Ca3C3I2 in Cmcm | DFT (r2SCAN) | E_f -0.79 eV/atom